{"compound": "Si-N bond breaking by acid hydrolysis (H₃O⁺ in water, Si3N4 cluster model Si(NH₂)F₂-N(SiH₃)₂)", "system": "3 additional explicit water molecules, 1 M etchant, associative mechanism", "method": "ωB97M-V/C-PCM//B3LYP-D4", "remark": "this method missed its lab check", "Gibbs energy of the reactant complex relative to the separated reactants (25 °C) [kJ/mol]": 28.6, "Gibbs energy of the first transition state relative to the separated reactants (Si-O forms, 25 °C) [kJ/mol]": 30.9, "Gibbs energy of the first intermediate relative to the separated reactants (adduct, 25 °C) [kJ/mol]": -3.0, "Gibbs energy of the second intermediate relative to the separated reactants (adduct, 25 °C) [kJ/mol]": 4.4, "Gibbs energy of the third transition state relative to the separated reactants (H transfer, 25 °C) [kJ/mol]": 26.9, "Gibbs energy of the third intermediate relative to the separated reactants (adduct, 25 °C) [kJ/mol]": -11.7}